Calculated properties

At the HSE06 level, wurtzite Al0.75Sc0.25N with Zn on 2.08% of the cation sites and Zr on 2.08% of the cation sites (stress-free, one quasi-random Al34Sc12ZrZnN48 cell) (remark: the same calculation in r2SCAN+rVV10 missed its lab check) shows a high-frequency dielectric constant perpendicular to the c axis of 4.69 and an ε∞ (E ∥ c) of 4.89.
At the r²SCAN ΔSCF on r²SCAN+rVV10 geometries level, a C atom (in C5H7O2; bonded to H and 2 C) of reacted acetylacetone (enol) (split into C5H7O2 (on Mo) and H (on Mo)) on Mo(110), with half a layer of O in threefold hollows (2×1) (coverage 0.89 per nm²) (remark: its lab check passed, but had no case like this; other products may be lower) shows a C 1s binding energy (referenced to the Fermi level, calibrated to one measured line) of 284.26 eV.
At the transition-state theory on r²SCAN+rVV10 level, the reaction [C5H7O2]* + Ru(tmm)(CO)3 → [C5H7O2]Ru(tmm)(CO)2* + CO (Ru(tmm)(CO)3 = tricarbonyl(trimethylenemethane)ruthenium) at a full inhibitor layer of acetylacetone (enol) (bound by Hacac + NH2* → C5H7O2* + NH3; 3.4 per nm²) on amorphous Si3N4 with 4.3 NH2 and 4.3 NH per 100 Å² of surface (supercell area 1.16 nm², p_gas = 10 Pa) (remark: not checked against measurements; from a constrained structure, not a true saddle; its edge-sharing tetrahedra may be unusually reactive; one patch of a glass that a learned potential made; the slab has a lower form; with estimated vibrations) shows a log10 of the net rate per site in s⁻¹ at 150 °C, ignoring competing reactions of -17.7, a log10 of the net rate per site in s⁻¹ at 250 °C, ignoring competing reactions of -14.3 and a log10 of the net rate per site in s⁻¹ at 350 °C, ignoring competing reactions of -12.0.
According to r2SCAN, V_O near the Al2O3/GaN(0001) interface (2.7 Å into the amorphous Al2O3 from interface 1, the Ga face, (0001), of GaN against Al2O3, total charge 0, reaction: the O vacancy + H2 → 2 H on its cations) (remark: one path at one site in one model; not checked against measurements) has an energy of the transition state relative to the final state of 1.76 eV.
At the r²SCAN-D4//ωB97X-D3(BJ) level, the gas-phase dissociative electron attachment e⁻ + Ti(MeCp)Cl3 → TiCl3⁻ + MeCp (remark: not checked against measurements) shows a thermodynamic threshold energy at 0 K of 1.37 eV.
At the r²SCAN+rVV10 level, a surface Al atom (bonded to 6 Ni and 3 Al, and to S of the adsorbate; 0.1 Å above the adsorbate-free surface's top heavy atom) beside intact adsorbed COS on clean NiAl(110) (surface coverage 1.08 nm⁻²) (remark: at best metastable, as a reacted form is lower) shows a shortest Al-Ni bond distance of 2.40 Å, a max. Al-Ni bond distance of 2.60 Å, a minimum Al–Al bond length of 2.85 Å, a max. Al-Al bond distance of 2.92 Å and an interatomic distance of the Al-S bond (substrate to adsorbate) of 2.35 Å.
At the RPBE//r²SCAN+rVV10 level, the etch step (*Si)2(*SiH)Si(OH) + H2O(g) + H2O(g) → (*Si)(*SiH)Si(OH)2 + *SiH + H2O(g) (H2O breaking the Si-Si back bond, with a second H2O as the proton's relay) on Si(100)-(2×1), with one H on each dimer atom (1.18 nm² cell) (remark: r2SCAN+rVV10 missed its lab check on barriers) shows an activation barrier relative to the adsorbed state of 1.87 eV, a ΔETS (relative to the separated reactants) of 1.72 eV and a reverse activation barrier relative to the adsorbed products of 1.46 eV.
According to LC-ωPBE-D3(BJ)/SMD//B3LYP-D4, aqueous-phase Ge–H bond breaking by F⁻ attack on a GeH2(GeH3)–H cluster representing germanium (1 M etchant, +3 explicit H2O, direct reaction, no adduct formed) (remark: this method missed its lab check; the change with temperature is unreliable; ωB97M-V's barriers for Ge and SiGe are far above those from measured etch rates) has a log₁₀(k_TST/s⁻¹) per bond (80 °C, [etchant] = 1 M) of -15.3.
At the PBEsol (partly with r²SCAN force constants) + T-matrix level, H at an interstitial site in c-boron phosphide (net charge -1 e) (remark: not checked against measurements; from a small supercell, whose images affect the defect strongly) shows a phonon frequency at the scattering resonance of 6.3 THz.
At the r²SCAN+rVV10 level, Ni adsorbed on free-standing single-layer 2H-MoTe2 (remark: the same atoms are lower as another defect; not checked against measurements) shows a binding energy of the free neutral atom to the sheet (positive if bound) of 2.94 eV.
According to r²SCAN+rVV10//rev-vdW-DF2, BO/RuAl(100) (Al-terminated) (remark: the same calculation in rev-vdW-DF2 missed its lab check) has a formation energy relative to BH3(g), H2O(g) and H2(g) of -1.90 eV.
At the r²SCAN-D4/SMD//B3LYP-D4 with no outer waters and a literature proton hydration energy level, the aqueous-phase deprotonation reaction C5H10NO4⁺ → C5H9NO4 + H⁺ (ligand, in any protonation state: L-glutamate) (remark: the same calculation in ωB97M-V/SMD missed its lab check; the method's mean absolute error on like measurements is 3.4 log units) shows a pK_a at 25 °C of 1.8.
At the a collision-limit estimate on ωB97M-V//PBE0-D3(BJ) level, the gas-phase reaction AlH2(SiH3) → AlH(SiH3) + H (remark: not checked against measurements) shows a log10 k∞ (s⁻¹), upper bound, 200 °C of -22.3, a log10 k∞ (s⁻¹), upper bound, 300 °C of -15.6 and a log10 k∞ (s⁻¹), upper bound, 400 °C of -10.9.
According to r²SCAN+rVV10, ZrO2:(Gd,Ta) in the polar Pca2₁ phase, on 12.5% and 12.5% of cation sites respectively (zero stress, one Zr24Gd4Ta4O64 special quasirandom structure (SQS)) has a mean atomic charge of Gd from Bader analysis of 2.21 e, a mean atomic charge of Zr from Bader analysis of 2.69 e, a mean atomic charge of Ta from Bader analysis of 3.03 e and a mean atomic charge of O from Bader analysis of -1.34 e.
At the HSE06 on r²SCAN geometries level, an In atom (bonded to 5 O; to 6 O without the defect; 3.78 Å from the defect) at interstitial H (charge -1; as a hydroxyl; nearest metals Zn at 2.4 Å, Ga at 2.5 Å, Ga at 2.5 Å, In at 2.7 Å and Zn at 3.2 Å) in a-InGaZnO4 (remark: such values missed their lab check, which had only other elements; a learned potential made the glass; metals trap two of the electrons, and in HSE06 such forms are almost never as stable as charge +1; includes a lasting rearrangement of the glass; the sign means little, as η is near 1) shows a ¹¹⁵In C_Q of 161 MHz.
According to r²SCAN+rVV10, the reaction Si-C + HF → Si-F + H-C of one molecule with one Si-C bond in H-free a-SiO_xC_y with 9 at.% C (cell composition Si42C10O64) (local geometry of one 2.05 Å bond selected for an energetically low transition state: target Si linked to 2 O and 2 C, outgoing C to 4 Si with back bonds at 100°, 101° and 113° to the reacting bond) (remark: the glass is a bond-switching model) has a ZPVE contribution to the reactant-complex energy (w.r.t. the infinitely separated molecule and glass) of 0.07 eV, a ZPE of the transition state minus that of the free gas and the empty glass of 0.02 eV and a zero-point contribution to the energy of reaction (referenced to the isolated molecule and pristine glass) of 0.14 eV.